Simulation summary

AlH2(N(CH3)3) adsorption on Al/Ir-terminated IrAl(110) by rev-vdW-DF2 (remark: this method missed its lab check; a bond is so stretched that an adsorbate may be little more than its pieces; some starts fell apart, so it may be short-lived) -> ΔE_form (ref. Al(s), CH4(g), NH3(g), H2(g)) -0.58 eV
HfN adsorbed on Hf/N-terminated HfN(100) by optB88-vdW//rev-vdW-DF2 (remark: the same calculation in rev-vdW-DF2 missed its lab check; the program warned about an electronic state) -> formation energy w.r.t. Hf(s) + NH3(g) + H2(g) 0.16 eV
CH3CH2C adsorbed on Ru(10-11) by rev-vdW-DF2 (remark: this method missed its lab check) -> formation energy relative to CH4(g) and H2(g) 0.96 eV
adsorbed CH3NHCH2 on the Ni-terminated (100) surface of δ-Ni2Si (axis convention b < a < c) by rev-vdW-DF2 (remark: this method missed its lab check) -> E_form (ref. CH4(g), NH3(g), H2(g)) 1.17 eV
Mo((CH3)3CN)(N(CH3)2) adsorbed on Mo/N-terminated β-Mo2N(001) by r2SCAN+rVV10//rev-vdW-DF2 (remark: the same calculation in rev-vdW-DF2 missed its lab check; the program warned about an electronic state) -> ΔE_form (ref. Mo(s), CH4(g), NH3(g), H2(g)) 3.13 eV
a-SiO2/a-InGaZnO4 interface with a nearby oxygen vacancy, at a depth of 4.1 Å in amorphous SiO2 from interface 1, 2-fold coordinated by Si, E_F = E_VBM of a-InGaZnO4, relative to molecular O2 by HISS (remark: one site in one model; not checked against measurements) -> defect formation energy E_f for q = 0 5.99 eV
N dopant at the O site of amorphous In-Ga-O with cation ratio In:Ga = 1:5, O site originally coordinated by two Ga (1.83, 1.85 Å) and one In (2.13 Å), Fermi level at the CBM, referenced to ½N2 and ½O2 by DD-PBE0 (remark: a learned potential made the glass; not checked against measurements, and a related check on crystals missed; one site in one model) -> E^f (q = +1) 6.96 eV, E^f (q = -1) 3.09 eV
Co(0001) with adsorbed cyclo-C(CHCH2)CHCHCHCH by rev-vdW-DF2 (remark: this method missed its lab check) -> formation energy relative to CH4(g) and H2(g) 5.85 eV
TiCl2 on the Si/Ti-terminated (0001) surface of Ti5Si3 by RPBE//rev-vdW-DF2 (remark: the same calculation in rev-vdW-DF2 missed its lab check; its magnetic state may differ from rev-vdW-DF2's; the program warned about an electronic state; some starts fell apart, so it may be short-lived) -> formation energy w.r.t. Ti(s) + HCl(g) + H2(g) -3.96 eV
adsorbed cyclic C(CH2CH3)CH2CH2CHCH on the NiAl(110) surface exposing both Al and Ni by RPBE//rev-vdW-DF2 (remark: the same calculation in rev-vdW-DF2 missed its lab check) -> formation energy relative to CH4(g) and H2(g) 8.07 eV
Al(CH3)/θ-CuAl2(001) (Al-terminated) by r2SCAN+rVV10//rev-vdW-DF2 (remark: the same calculation in rev-vdW-DF2 missed its lab check) -> formation energy w.r.t. Al(s) + CH4(g) + H2(g) 0.44 eV
N_O in amorphous In-Ga-Zn-O (In:Ga:Zn = 4:1:1), on a threefold O site with In neighbors at 2.08, 2.12 and 2.13 Å in the pristine host, Fermi energy at the conduction band edge, with respect to ½N2 and ½O2 by HISS (remark: a learned potential made the glass; not checked against measurements, and a related check on crystals missed; a single hole may be bound too weakly; one site in one model) -> E^f (q = 0) 4.46 eV
adsorbed Mo(CH3C(CH2)(CH3)N) on Mo(110) by rev-vdW-DF2 (remark: this method missed its lab check) -> ΔE_form (ref. Mo(s), CH4(g), NH3(g), H2(g)) 2.41 eV
cyclo[CCHCH2CHCHCHCHCH] adsorbed on Cu(111) by rev-vdW-DF2 (remark: this method missed its lab check) -> formation energy relative to CH4(g) and H2(g) 9.71 eV
BO adsorbed on Si-terminated MnP-type RhSi(011) (axes b < a < c) by RPBE//rev-vdW-DF2 (remark: the same calculation in rev-vdW-DF2 missed its lab check) -> E_form (ref. BH3(g), H2O(g), H2(g)) -1.60 eV
adsorbed SiF2I on the Si termination of C49-TiSi2(021) (indexed with a < c < b) by optB88-vdW//rev-vdW-DF2 (remark: the same calculation in rev-vdW-DF2 missed its lab check; a pose with a barely broken bond is lower; some starts fell apart, so it may be short-lived) -> energy of formation from HF(g), SiH4(g), HI(g) and H2(g) -4.12 eV
N on O's site in amorphous In-Ga oxide (In:Ga = 1:2), at an O site originally bonded to Ga at 1.81 Å, Ga at 1.86 Å, In at 2.06 Å, Fermi level at the conduction band minimum, against ½N2 and ½O2 by HISS (remark: a learned potential made the glass; not checked against measurements, and a related check on crystals missed; a single hole may be bound too weakly; one site in one model) -> E^f (q = 0) 4.79 eV
Ta(CH3OH)(CH3O)(NH) adsorbed on (10-11)-oriented ε-TaN terminated by nitrogen atoms by r2SCAN+rVV10//rev-vdW-DF2 (remark: the same calculation in rev-vdW-DF2 missed its lab check) -> energy of formation from Ta(s), CH4(g), H2O(g), NH3(g) and H2(g) -1.96 eV
atomic Ru adsorbed on Al-terminated RuAl(100) precovered with 9.3 Al per nm², periodic surface cell of 1.07 square nanometres by r2SCAN+rVV10//rev-vdW-DF2 (remark: the same calculation in rev-vdW-DF2 missed its lab check on clean surfaces) -> formation energy with solid elemental Ru as reference -0.19 eV, ΔΔE_ads vs. clean surface (positive = weaker binding) -2.02 eV
CH3CH2CH2 on the Al/Sc-terminated (111) surface of Al3Sc by rev-vdW-DF2 (remark: this method missed its lab check) -> formation energy relative to CH4(g) and H2(g) 1.46 eV
star-C4 adsorbed on Co/Si-terminated CoSi(100), star-C4: three bare carbon atoms around a fourth by r2SCAN+rVV10//rev-vdW-DF2 (remark: the same calculation in rev-vdW-DF2 missed its lab check; the slab's lower magnetic state isn't used) -> formation energy relative to CH4(g) and H2(g) 8.85 eV
interstitial H near the interface of amorphous HfO2 on amorphous InGa3Zn2O8, 1.2 Å into the amorphous InGa3Zn2O8 from interface 2, bonded to 1 O at charge +1, bonded to 2 Zn at charge -1, Fermi level at the VBM of amorphous InGa3Zn2O8, against H2 molecules by HSE06 (remark: one site in one model; not converged with the cell's size; not checked against measurements) -> defect formation energy E_f for q = -1 3.65 eV
H* on Rh(111) with 9.9 pre-adsorbed Si* per nm², periodic surface cell of 1.01 square nanometres by optB88-vdW//rev-vdW-DF2 (remark: the same calculation in rev-vdW-DF2 missed its lab check on clean surfaces) -> E_f [reference species: H2(g)] -0.46 eV, ΔΔE_ads vs. clean surface (positive = weaker binding) 0.00 eV
AlF2 on Pt(111) by optB88-vdW//rev-vdW-DF2 (remark: the same calculation in rev-vdW-DF2 missed its lab check) -> formation energy w.r.t. Al(s) + HF(g) + H2(g) -4.64 eV
CHCHCHCHCH adsorbate on PtSi(011) with Si termination, indexed with axes b < a < c by optB88-vdW//rev-vdW-DF2 (remark: the same calculation in rev-vdW-DF2 missed its lab check) -> formation energy relative to CH4(g) and H2(g) 4.97 eV
interstitial carbon close to the interface of SiO2 with the (1-100) face of 4H-SiC, 5.7 Å into the amorphous SiO2 from interface 1, bonded to 1 O + 1 Si at charge +2, bonded to 1 O + 2 Si at charge -2, Fermi level at the VBM of 4H-SiC, against graphite by r2SCAN (remark: one site in one model; includes a wider rearrangement of the stack; not checked against measurements) -> defect formation energy E_f for q = +2 4.11 eV, defect formation energy E_f for q = 0 4.08 eV, defect formation energy E_f for q = -1 7.01 eV
W(CO)5 on Si-terminated tetragonal WSi2(112) by RPBE//rev-vdW-DF2 (remark: the same calculation in rev-vdW-DF2 missed its lab check) -> ΔE_form (ref. W(s), CH4(g), H2O(g), H2(g)) 10.34 eV
CH3CH2CH2 on Ni(111) by optB88-vdW//rev-vdW-DF2 (remark: the same calculation in rev-vdW-DF2 missed its lab check) -> formation energy relative to CH4(g) and H2(g) 1.66 eV
substitutional nitrogen impurity (N_O) in low-density (5.53 g cm⁻³) amorphous InGaZnO4, fourfold O site in the pristine host with Ga at 1.90 Å and In at 2.25, 2.25 and 2.32 Å, E_F = E_C, ½N2 and ½O2 as references by HISS (remark: a learned potential made the glass; not checked against measurements, and a related check on crystals missed; one site in one model) -> E^f (q = +1) 5.99 eV, E^f (q = -1) 3.88 eV
N dopant at the O site of amorphous Ga-Zn-O with cation ratio Ga:Zn = 1:5, O site originally coordinated by two Ga (1.80, 1.82 Å) and one Zn (1.96 Å), Fermi level at the CBM, referenced to ½N2 and ½O2 by HSE06 (remark: a learned potential made the glass; not checked against measurements, and a related check on crystals missed; one site in one model) -> E^f (q = -1) 3.94 eV
SiF3 adsorbed on Ir(211) by optB88-vdW//rev-vdW-DF2 (remark: the same calculation in rev-vdW-DF2 missed its lab check) -> E_form (ref. HF(g), SiH4(g), H2(g)) -5.41 eV
Cl_O in amorphous In-Ga-Zn-O (In:Ga:Zn = 2:3:1), O site, d(O–Ga) = 1.94, 2.06 Å and d(O–In) = 2.23, 2.37 Å in the defect-free cell, E_F = E_CBM, chemical potentials from ½Cl2 and ½O2 by r2SCAN (remark: a learned potential made the glass; not checked against measurements; one site in one model) -> E^f (q = +1) 1.73 eV